First-principles data

crystal  space group  system  theory  remark  result
bromellite (BeO)  -  rhodium dopant on a beryllium site, dopant-favourable growth limit, (Δμ_Rh, Δμ_Be) = (0, -4.42) eV with respect to the elements  r²SCAN with HSE06 band edges  not checked against measurements  energy of formation for net charge +1 with the electron chemical potential at the VBM 1.33 eV; energy of formation for net charge 0 with the electron chemical potential at the VBM 4.65 eV; energy of formation for net charge -1 with the electron chemical potential at the VBM 10.12 eV; energy of formation for net charge -2 with the electron chemical potential at the VBM 17.22 eV; formation energy ΔEf with the Fermi level at the center of the bandgap 4.65 eV
Al2SbAs  P-4m2  interstitial Ag, an ordered alloy, in the growth that favours it most, with chemical potentials relative to the elements of 0 eV for Ag  r²SCAN+rVV10 with HSE06 band edges  a lower state may be missing; the defect may not keep this charge in a larger cell; not checked against measurements  energy of formation for net charge +2 with the electron chemical potential at the VBM 1.10 eV
Ge4SeS3  P-1  chlorine dopant on a sulfur site, ordered alloy, site 2i (3 × Ge, avg. 2.44 Å), optimal growth for this defect, Δμ(Cl) = -1.44 eV, Δμ(S) = -0.6 eV vs. pure elements  r²SCAN+rVV10 with HSE06 band edges  not checked against measurements  energy of formation for net charge +1 with the electron chemical potential at the VBM 0.04 eV; energy of formation for net charge -1 with the electron chemical potential at the VBM 2.66 eV; formation energy ΔEf with the Fermi level at the center of the bandgap 0.85 eV
Mg3CdTe4  P-43m  carbon interstitial defect, ordered phase of the alloy, optimal growth conditions for incorporation, C chemical potential 0 eV relative to its elemental reference  r²SCAN+rVV10 with HSE06 band edges  a lower state may be missing; an unsure finite-size correction; not checked against measurements  energy of formation for net charge +4 with the electron chemical potential at the VBM 4.44 eV; energy of formation for net charge +3 with the electron chemical potential at the VBM 4.07 eV
Si2CN4  Aea2  zinc dopant on a silicon site, Δμ_Zn = -0.88 eV, Δμ_Si = -2.98 eV, relative to the elemental phases  r²SCAN with HSE06 band edges  the host itself is unstable; the chemical potentials are unsure; not checked against measurements  energy of formation for net charge -2 with the electron chemical potential at the VBM 7.46 eV; formation energy ΔEf with the Fermi level at the center of the bandgap 1.69 eV
alpha-AlF3  R-3c  vanadium (V, which isn't a vacancy) on Al's site, in the growth that favours it most, with chemical potentials relative to the elements of -1.14 eV for V and -3.44 eV for Al  r²SCAN with HSE06 band edges  an unsure finite-size correction; not checked against measurements  energy of formation for net charge +2 with the electron chemical potential at the VBM -5.21 eV
tetragonal BaTiO3  -  sodium dopant on a titanium site, dopant-favourable growth limit, (Δμ_Na, Δμ_Ti) = (-1.91, -8.88) eV with respect to the elements  r²SCAN with HSE06 band edges  the perfect host is probably unstable at 0 K; not checked against measurements  energy of formation for net charge +1 with the electron chemical potential at the VBM 3.02 eV; energy of formation for net charge -1 with the electron chemical potential at the VBM 4.06 eV
Bi3SbTe6  R-3m  interstitial Li, an ordered alloy, in the growth that favours it most, with chemical potentials relative to the elements of -1.66 eV for Li  r²SCAN+rVV10 with HSE06 band edges + a hydrogenic model with r²SCAN's band mass  a lower state may be missing; not checked against measurements  energy of formation for net charge 0 with the electron chemical potential at the VBM 0.65 eV
Dy2O3  Ia-3  interstitial W, in the growth that favours it most, with chemical potentials relative to the elements of 0 eV for W  r²SCAN with HSE06 band edges  a lower state may be missing; the guest's 4f shell is frozen; not checked against measurements  energy of formation for net charge +2 with the electron chemical potential at the VBM -1.09 eV
HfSiO4  I41/amd  C on Hf's site, with the pure elements as reservoirs  HSE06  a hybrid suits this metal reservoir poorly; not checked against measurements  energy of formation for net charge +4 with the electron chemical potential at the VBM 10.69 eV; energy of formation for net charge +2 with the electron chemical potential at the VBM 11.68 eV; energy of formation for net charge +1 with the electron chemical potential at the VBM 12.79 eV; energy of formation for net charge -1 with the electron chemical potential at the VBM 17.93 eV; energy of formation for net charge -2 with the electron chemical potential at the VBM 22.77 eV; energy of formation for net charge -3 with the electron chemical potential at the VBM 28.46 eV
GaSb  -  cadmium dopant on a gallium site, dopant-favourable growth limit, (Δμ_Cd, Δμ_Ga) = (-0.16, -0.42) eV with respect to the elements  r²SCAN+rVV10 with HSE06 band edges + a hydrogenic model with r²SCAN's band mass  an unsure finite-size correction; not checked against measurements  energy of formation for net charge 0 with the electron chemical potential at the VBM 0.70 eV
YAl3N4  Cm  scandium dopant on an yttrium site, atomically ordered alloy, growth limit most favourable to defect formation, scandium and yttrium chemical potentials of -3.33 and -2.89 eV, respectively, measured from the elements  r²SCAN with HSE06 band edges  the host itself is unstable; the chemical potentials are unsure; not checked against measurements  energy of formation for net charge 0 with the electron chemical potential at the VBM -0.94 eV; formation energy ΔEf with the Fermi level at the center of the bandgap -0.94 eV
cubic BP  -  platinum interstitial defect, best-case growth conditions for incorporation, μ_Pt = -0.97 eV with the elemental standard state as zero  r²SCAN with HSE06 band edges  a lower state may be missing; not checked against measurements  energy of formation for net charge +1 with the electron chemical potential at the VBM 7.11 eV; energy of formation for net charge 0 with the electron chemical potential at the VBM 7.64 eV; formation energy ΔEf with the Fermi level at the center of the bandgap 7.64 eV
orthorhombic Sb2Se3  Pnma  germanium dopant on a selenium site, Wyckoff position 4c, coordinated by 3 Sb at an average distance of 2.87 Å, most favourable growth conditions, Δμ_Ge = 0 eV and Δμ_Se = -0.48 eV relative to the elemental phases  r²SCAN+rVV10 with HSE06 band edges  not checked against measurements  energy of formation for net charge -2 with the electron chemical potential at the VBM 3.09 eV; formation energy ΔEf with the Fermi level at the center of the bandgap 1.11 eV
InAlP2  P-4m2  strontium dopant on an indium site, dopant-favourable growth limit, (Δμ_Sr, Δμ_In) = (-2.39, -0.52) eV with respect to the elements  r²SCAN with HSE06 band edges  not checked against measurements  energy of formation for net charge -1 with the electron chemical potential at the VBM 3.40 eV; formation energy ΔEf with the Fermi level at the center of the bandgap 2.27 eV
cubic La2O3  Ia-3  argon interstitial defect, best-case growth conditions for incorporation, μ_Ar = 0 eV with the elemental standard state as zero  r²SCAN with HSE06 band edges  a lower state may be missing; the guest may have taken a host atom's site; not checked against measurements  energy of formation for net charge +2 with the electron chemical potential at the VBM 2.17 eV
MgZnSe2  P-4m2  aluminum dopant on a magnesium site, atomically ordered alloy, growth limit most favourable to defect formation, aluminum and magnesium chemical potentials of -0.1 and -1.29 eV, respectively, measured from the elements  r²SCAN+rVV10 with HSE06 band edges  not checked against measurements  energy of formation for net charge +1 with the electron chemical potential at the VBM -2.00 eV; energy of formation for net charge -1 with the electron chemical potential at the VBM 4.33 eV; formation energy ΔEf with the Fermi level at the center of the bandgap -0.53 eV
Ga7AlAs8  F-43m  cobalt dopant on a gallium site, ordered alloy, substitution at a 4a site surrounded by 4 arsenic atoms on average 2.46 Å away, grown to best favour this substitution, with cobalt and gallium chemical potentials of -0.17 and -0.56 eV referenced to the pure elements  r²SCAN with HSE06 band edges  not checked against measurements  energy of formation for net charge 0 with the electron chemical potential at the VBM 1.42 eV; energy of formation for net charge -1 with the electron chemical potential at the VBM 1.64 eV; energy of formation for net charge -2 with the electron chemical potential at the VBM 3.31 eV; formation energy ΔEf with the Fermi level at the center of the bandgap 0.90 eV
zinc-blende ZnS  F-43m  interstitial Ta, in the growth that favours it most, with chemical potentials relative to the elements of -0.25 eV for Ta  r²SCAN with HSE06 band edges  a lower state may be missing; an unsure finite-size correction; not checked against measurements  energy of formation for net charge +5 with the electron chemical potential at the VBM -0.02 eV; energy of formation for net charge +4 with the electron chemical potential at the VBM 0.13 eV; energy of formation for net charge +3 with the electron chemical potential at the VBM 0.33 eV
GaAl3P4  P-43m  Mn on Al's site, an ordered alloy, in the growth that favours it most, with chemical potentials relative to the elements of -0.71 eV for Mn and -0.98 eV for Al  r²SCAN with HSE06 band edges  not checked against measurements  energy of formation for net charge +2 with the electron chemical potential at the VBM 0.94 eV; energy of formation for net charge +1 with the electron chemical potential at the VBM 0.83 eV; energy of formation for net charge 0 with the electron chemical potential at the VBM 1.27 eV; energy of formation for net charge -1 with the electron chemical potential at the VBM 2.08 eV; formation energy ΔEf with the Fermi level at the center of the bandgap 0.93 eV
In4AsP3  P-43m  lithium interstitial defect, ordered phase of the alloy, optimal growth conditions for incorporation, Li chemical potential -0.93 eV relative to its elemental reference  r²SCAN+rVV10 with HSE06 band edges  a lower state may be missing; not checked against measurements  energy of formation for net charge +1 with the electron chemical potential at the VBM -0.64 eV; formation energy ΔEf with the Fermi level at the center of the bandgap -0.07 eV
Pb2ZrTiO6  R3m  rhenium dopant on a titanium site, dopant-favourable growth limit, (Δμ_Re, Δμ_Ti) = (0, -5.29) eV with respect to the elements  r²SCAN with HSE06 band edges  not checked against measurements  energy of formation for net charge +3 with the electron chemical potential at the VBM -5.81 eV; energy of formation for net charge +2 with the electron chemical potential at the VBM -4.03 eV; energy of formation for net charge +1 with the electron chemical potential at the VBM -2.02 eV; energy of formation for net charge 0 with the electron chemical potential at the VBM 0.16 eV; formation energy ΔEf with the Fermi level at the center of the bandgap -0.15 eV
Al4Sb3As  P-43m  hydrogen dopant on an arsenic site, atomically ordered alloy, growth limit most favourable to defect formation, hydrogen and arsenic chemical potentials of -0.71 and -1.22 eV, respectively, measured from the elements  r²SCAN+rVV10 with HSE06 band edges  an unsure finite-size correction; not checked against measurements  energy of formation for net charge -3 with the electron chemical potential at the VBM 7.58 eV
Al7BN8  Cm  Sr on B's site, an ordered alloy, in the growth that favours it most, with chemical potentials relative to the elements of -1.3 eV for Sr and -1.72 eV for B  r²SCAN with HSE06 band edges  the host itself is unstable; the chemical potentials are unsure; not converged with the cell's size; not checked against measurements  energy of formation for net charge -1 with the electron chemical potential at the VBM 2.64 eV; formation energy ΔEf with the Fermi level at the center of the bandgap 0.09 eV